Calculated properties

Crystal	Space group	System	Theory	Remark	Result
clean MgO(100) surface	-	ordered monolayer of the sulfonic acid C10H5F17O3S (R-SO3H → RSO3* + H*, R = 1H,1H,2H,2H-perfluorodecyl, H* on a surface anion)	BEEF-vdW on rev-vdW-DF2 geometries	this kind of calculation missed its lab check	optimal packing density among 2.84, 3.25 and 3.79 (lowest energy per molecule) 3.79 molecules/nm²
alpha-Al2O3	R-3c	C on O's site, net spin 1 μB at charge -1 and 0 μB at charge -2, in a metastable form at charge -2	DFT-r2SCAN	such energies were too low in their lab check	vertical optical emission energy, conduction band to defect, charge -1 before capture 0.98 eV; vertical optical ionization energy, electron to the conduction band, initial charge state -2 3.58 eV; vertical emission energy for recombination of a valence band hole with the defect in charge state -2 3.57 eV; vertical photoionization energy for hole emission from charge state -1 6.18 eV
gaseous Si(NEt2)2	-	name: bis(diethylamido)silicon	G0W0@ωB97X-D3(BJ)//ωB97X-D3(BJ)	-	binding energy of occupied level 1, counted from the highest, with levels of like energy grouped 7.7 eV; binding energy of occupied level 2, counted from the highest, with levels of like energy grouped 8.7 eV; binding energy of occupied level 3, counted from the highest, with levels of like energy grouped 9.2 eV; binding energy of occupied level 4, counted from the highest, with levels of like energy grouped 11.4 eV; binding energy of occupied level 5, counted from the highest, with levels of like energy grouped 12.2 eV; binding energy of occupied level 6, counted from the highest, with levels of like energy grouped 12.3 eV
RhF2 adsorbed on the mixed aluminum/rhodium-terminated (110) face of RhAl already covered with 5.9 Al(CH3) species per square nanometer	-	A = 1.01 nm²	rev-vdW-DF2	the layer rearranges into a higher form than its reference, and a lower one may exist	net charge of the adsorbed species by Bader analysis -1.48 e; Δφ on adsorption 0.23 eV; harmonic ν_max of the adsorbate 419 cm-1